compound; symmetry; system; functional; remark; result
Mo(110)-(2×1)-O surface, 0.5 ML O in threefold hollows; -; "band of the in-plane vibration of H bonded to three Mo (mixed with the up-and-down vibration of H bonded to three Mo; the higher in wavenumber of 2 such; one mode per cell) at the reacting site after the step NH3 → NH2* + H* (NH3 dissociates at a bond to H), 1.1 nm² cell"; PBEsol; "such values missed their lab check in r2SCAN+rVV10; the product may have lower forms"; harmonic wavenumber 837 cm-1
α-cristobalite SiO2(101) with 4.9 single silanols per nm²; -; "band of the O-H stretch of weakly hydrogen-bonded OH bonded to Si (the 2nd highest in wavenumber of 3 such; one mode per cell) at the reacting site after the step Hf-O-H* + ZrCl4 → Hf-O-ZrCl3* + HCl (earlier: HfCl4 binds at O-H and loses Cl as HCl, then H2O replaces the grafted group's Cl with OH, releasing HCl (three times)), 1.6 nm² cell"; PBEsol; "such values missed their lab check in r2SCAN+rVV10; the product may have lower forms"; harmonic wavenumber 3538 cm-1
otherwise H-covered Si(110); -; band of the bend of SiH bonded to three Si (2 modes per cell) beside the reacting site before the step Si2H6(g) → SiH3* + SiH3* (at two bonded surface atoms (bare Si and bare Ge)), 1.3 nm² cell; r2SCAN+rVV10; -; "harmonic wavenumber (intensity-weighted mean) 628 cm-1; harmonic wavenumber with D in place of H 470 cm-1"
Ge(100)-(2×1):H,SH (one of each per dimer, SH at the same end of every dimer in a row); -; "band of the bend of SH bonded to Ge (the lower in wavenumber of 2 such; one mode per cell) at the reacting site before the step S-H* + SiMe3(NMe2) → S-SiMe3* + HNMe2, 1.3 nm² cell"; rev-vdW-DF2; -; harmonic wavenumber 671 cm-1
bare rhodium (111) substrate; -; band of the Rh-C stretch of CH2 bonded to C and Rh (one mode per cell) at the reacting site after the step ZnEt2 → ZnEt* + Et*, 1.0 nm² cell; PBEsol; "such values missed their lab check in r2SCAN+rVV10; the product may have lower forms"; harmonic wavenumber 474 cm-1
wurtzite GaN; P63mc; Zn on Ga's site next to interstitial F, charge 0, C1 symmetry, local vibrational mode: the 2nd highest of 2, mainly a stretch of Zn-F, in a phonon gap; HSE06 at r2SCAN's lattice; "its lab check passed, but had no case like this; the structure may be metastable in r2SCAN"; harmonic wavenumber (72-site cell, one k-point) 407 cm-1
hexagonal La2O3; P-3m1, no. 164; H-Al pair (H_{i}–Al_{La}), charge -1, Cs symmetry, local vibrational mode: the highest of 7; HSE06 at r2SCAN's lattice; -; harmonic wavenumber (70-site cell, one k-point) 1073 cm-1
hydroxylated monoclinic HfO2(-111), with 2.3 terminal OH and 2.3 bridging OH per nm²; -; band of the Si-O stretch of O bonded to Hf and Si (one mode per cell) at the reacting site after the step O-H* + SiH3(NSi2H6) → O-SiH3* + disilazane, 1.3 nm² cell; rev-vdW-DF2; "such values missed their lab check in r2SCAN+rVV10; the product may have lower forms"; harmonic wavenumber 840 cm-1
bare iridium (111) substrate; -; band of the Ir-H stretch of IrH bonded to 9 Ir (one mode per cell) at the reacting site before the step Br* + H* → HBr (earlier: HBr dissociates at a bond to H), 1.0 nm² cell; r2SCAN+rVV10; such values missed their lab check in r2SCAN+rVV10; "harmonic wavenumber 2190 cm-1; anharmonic wavenumber (Morse estimate) 2106 cm-1; harmonic wavenumber with D in place of H 1553 cm-1"
Si0.5Ge0.5(100)-(2×1), with one H on each dimer atom; -; band of the symmetric N-C stretch of CH3 bonded to N (3 modes per cell) at the reacting site after the step Si-H* + Hf(NMe2)4 → Si-Hf(NMe2)3* + HNMe2, 1.2 nm² cell; rev-vdW-DF2; "one random arrangement of the alloy; the product may have lower forms"; harmonic wavenumber (intensity-weighted mean) 935 cm-1
a-Si3N4 with 4.3 NH2 sites/nm² and 4.3 NH sites/nm²; -; "band of the bend of NH bonded to Hf and Si (mixed with the Si-N stretch of NH bonded to Hf and Si; Hf-N stretch of NH bonded to Hf and Si; one mode per cell) at the reacting site after the step N-H* + HfCl4 → N-HfCl3* + HCl, 1.2 nm² cell"; rev-vdW-DF2; "such values missed their lab check in r2SCAN+rVV10; one small patch, and a learned potential made the glass; the product may have lower forms"; harmonic wavenumber 921 cm-1
cubic diamond (C); -; C-Al pair (C_{i}–Al_{C}), charge -2, Cs symmetry, local vibrational mode: the 3rd highest of 5 found about its light atoms, mostly of atoms other than the defect's C; PBEsol at r2SCAN's lattice; the defect has a further local mode, which wasn't calculated; harmonic wavenumber 1485 cm-1
hydroxylated α-Al2O3(1-102) surface with 4.1 terminal and 4.1 bridging OH groups per nm²; -; "band of the bend of OH bonded to Al and Hf (the lower in wavenumber of 2 such; one mode per cell) at the reacting site after the step O-H* + HfCl4 → O-HfCl3* + HCl, 1.2 nm² cell"; PBEsol; "such values missed their lab check in r2SCAN+rVV10; the product may have lower forms"; harmonic wavenumber 819 cm-1
a-InGaZnO4 terminated by OH at an areal density of 6.9 nm⁻²; -; "band of the skeletal bend at C bonded to three C and N (mixed with the rock of CH3 bonded to C; the highest in wavenumber of 3 such; one mode per cell) at the reacting site before the step O-SiH2(NHtBu)* + H2O → O-SiH2(OH)* + tBuNH2 (earlier: SiH2(NHtBu)2 binds at O-H and loses NHtBu as tBuNH2), 1.2 nm² cell"; PBEsol; "such values missed their lab check in r2SCAN+rVV10; one small patch, and a learned potential made the glass"; harmonic wavenumber 437 cm-1
bare (110) surface of InAs; -; "band of the In-N stretch of N bonded to two C and In (mixed with the skeletal bend at N bonded to two C and In; one mode per cell) at the reacting site after the step SiMe3(NMe2) → SiMe3* + NMe2*, 1.6 nm² cell"; PBEsol; the product may have lower forms; harmonic wavenumber 478 cm-1
(2×2)-O/Ru(0001), 0.25 ML in hcp hollow sites; -; "band of the rock of CH3 bonded to Al (mixed with the rock of CH3 bonded to Al and Ru; Al-C stretch of CH3 bonded to Al; the higher in wavenumber of 2 such; one mode per cell) at the reacting site after the step AlMe3 → AlMe2* + Me*, 1.0 nm² cell"; r2SCAN+rVV10; "such values missed their lab check in r2SCAN+rVV10; the product may have lower forms"; harmonic wavenumber 697 cm-1
hydroxylated MgO(111) surface (13.1 bridging OH/nm²); -; "band of the C-H stretch of CH3 bonded to N (mixed with the antisymmetric C-H stretch of CH3 bonded to N; the 2nd highest in wavenumber of 3 such; 5 modes per cell) at the reacting site after the step O-H* + Hf(NMe2)4 → O-Hf(NMe2)3* + HNMe2, 0.9 nm² cell"; r2SCAN+rVV10; "such values missed their lab check in r2SCAN+rVV10; the product may have lower forms"; "harmonic wavenumber (intensity-weighted mean) 2935 cm-1; anharmonic wavenumber (Morse estimate) 2804 cm-1; harmonic wavenumber with D in place of H 2165 cm-1"
bixbyite Y2O3; -; Si-N pair (Si_{Y}–N_{O}), charge +2, C1 symmetry, local vibrational mode: the 4th highest of 5; r2SCAN; its lab check passed, but had no case like this; "harmonic wavenumber 757 cm-1; harmonic wavenumber (³⁰Si in place of ²⁸Si at the defect's Si) 754 cm-1; harmonic wavenumber (¹⁵N in place of ¹⁴N at the defect's N) 755 cm-1; harmonic wavenumber (¹⁸O in place of ¹⁶O at an O 1.68 Å from the defect's Si) 735 cm-1"
indium phosphide InP; -; Sn-Be pair (Sn_{In}–Be_{In}), charge 0, Cs symmetry, local vibrational mode: the highest of 6; r2SCAN; -; "harmonic wavenumber 461 cm-1; harmonic wavenumber (64-site cell, one k-point) 475 cm-1"